Ru2HfGe2 in I4/mmm by DFT (PBEsol) => bulk modulus B 189 GPa
ScMo2B6 in P6/mmm, #191 by PET-OMat-S (machine-learned potential) => bulk modulus B 246 GPa
Cs2CdBr in Cmcm, #63 by PET-MAD-S 1.6 (machine-learned potential) => bulk modulus B 8 GPa
Sr2OPo in P4/nmm, #129 by DFT (PBEsol) => bulk modulus B 44 GPa
Hf3CN2 in I4/mmm, #139 by DFT (PBEsol) => bulk modulus B 279 GPa
GaBN2 in Cm, #8 by PET-OMAD-S (machine-learned potential) => bulk modulus B 251 GPa
Ti2RhPtPb2 in P-6m2 by PET-OMat-S (machine-learned potential) => bulk modulus B 120 GPa
wurtzite zinc(II) selenide, at 3 GPa by PET-OMAD-S (machine-learned potential) => bulk modulus B 74 GPa [experiment: ZnSe (zincblende, F-43m) at ambient pressure: bulk modulus = 62.4 GPa]
ZrWN in Imma, #74 by PET-MAD-S 1.6 (machine-learned potential) => bulk modulus B 220 GPa
Ba4Sr6PdPt in C2/m, #12 by PET-OMAD-S (machine-learned potential) => bulk modulus B 13 GPa
Na6O2S in P-31m by MACE-MPA-0 (machine-learned potential) => bulk modulus B 26 GPa
LuBrI2 in P2_1/m, #11 by DFT (PBEsol) => bulk modulus B 9 GPa
ordered Ta0.5Nb1.5Mn in Fmm2, #42 by HSE06 hybrid DFT => bulk modulus B 136 GPa
Rb5KO2Te in P4/mmm by HISS => bulk modulus B 18 GPa
ordered InAs0.8Sb0.2 in R3m, #160 by PET-OMAD-S (machine-learned potential) => bulk modulus B 49 GPa
Ag2CdSnTe4 in I-42m, #121 by DFT-LDA => bulk modulus B 54 GPa
CoAl2 in I4/mmm, #139 by optPBE-vdW => bulk modulus B 138 GPa
HfRu2In in Fm-3m, #225 by PET-OMat-S (machine-learned potential) => bulk modulus B 178 GPa
Ba4CaBi2O2 in P4/mmm, #123 by DFT (PBEsol) => bulk modulus B 41 GPa
ScCuIn in P6_3/mmc, #194 by HSEsol => bulk modulus B 91 GPa
LiHfPtIn in F-43m, #216 by HSE06 hybrid DFT => bulk modulus B 140 GPa
MgHf2Zr in P4mm, #99 by DFT (PBEsol) => bulk modulus B 80 GPa
CaRh2O6 in P-31m, #162 by MACE-MPA-0 (machine-learned potential) => bulk modulus B 93 GPa
HfTiNbN3 in I4mm, #107 by SevenNet-0 (machine-learned potential) => bulk modulus B 304 GPa